First-principles data

MgCdAgInS4 [Cm] by HSE06 => excess enthalpy over a mechanical mixture of Cm Mg2AgInS4 and Cm Cd2AgInS4 -0.606 meV atom⁻¹